Computed values

orthorhombic Ca<sub>2</sub>SnO<sub>4</sub> (calcium orthostannate) in Pbam, beryllium interstitial (Be<sub>i</sub>) by r2SCAN => excess volume of the cell with one added Be atom over the pristine cell 10.4 Å3, change in total magnetization of the cell upon insertion of one Be atom 0.00 Bohr magnetons
cubic Fe<sub>2</sub>CoSn in F-43m, beryllium interstitial (Be<sub>i</sub>) by r2SCAN => excess volume of the cell with one added Be atom over the pristine cell 11.5 Å3, change in total magnetization of the cell upon insertion of one Be atom 0.25 Bohr magnetons